* Co4Mo3Mn (space group I4/mmm, no. 139): MACE-MPA-0 (machine-learned potential) elastic Debye temperature 417.7 K